r2SCAN+rVV10 run on hydroxylated α-cristobalite SiO2(101) (single silanols, 4.9 OH/nm²), reaction O-SiH(NMe2)2* + OH → O-SiH(NMe2)(NMeCH2)* + H2O (hydrogen abstraction by a radical; following O-H* + SiH(NMe2)3 → O-SiH(NMe2)2* + HNMe2; the grafted Si is bonded to one O of the surface), slab area 1.63 nm² per cell (remark: an electron probably moves, or a bond changes, on adsorption; the surface has already gained unpaired spins) finished: zero-point energy correction to the adsorption energy before reaction = 0.17 eV
r²SCAN run on amorphous Ga2O3 (a-Ga2O3), Ga atom (bonded to 5 O; 3.42 Å from the defect) at an O vacancy holding one H (charge -1; as H on metal; the missing O was bonded to 3 Ga; nearest metals Ga at 1.4 Å, Ga at 1.5 Å, Ga at 2.6 Å, Ga at 2.8 Å and Ga at 3.4 Å) (remark: not checked against measurements; a learned potential made the glass; the structure isn't a minimum in HSE06; metals trap two of the electrons; without the cell's charged background, about 0.2 eV higher per unit of positive charge; with the core hole its sign may differ) finished: initial-state ΔBE(Ga 1s) vs. the Ga mean in the defect-free film = -0.26 eV, initial-state contribution to the Ga 1s binding energy shift, referenced to the same atom with no defect present = -0.09 eV